Simulation summary

In3BiO6 (space group R3, #146) (+2.4% isotropic strain within the (11-20) plane) was studied in HSE06@PBE, where its calculated band gap equals 2.63 eV.
Within HSE06@PBE, NbBiLi2O6 (space group R3, #146) is found to have a calculated band gap of 3.08 eV.
A two-dimensional crystal of TaSe2 (uniaxial Δa/a_0 = +3%, with a the shortest lattice vector) was studied in r²SCAN, where its calculated band gap equals 0.00 eV.
PtIrMn6 (space group P-6m2, #187) (+1.5% isotropic strain within the (0001) plane) was studied in PBEsol, where its calculated band gap equals 0.00 eV.